DFT results

We ran r2SCAN+rVV10 on cesium tin telluride (CsSn6Te8) (P-3) and found that its ρ is 5.89 g/cm^3, its decomposition energy ΔE_d (compound minus competing phases) is 25 meV per atom, its cohesive energy E_c is 3.14 eV per atom and its total density of states (TDOS) at E_F is 0.33 per eV per atom.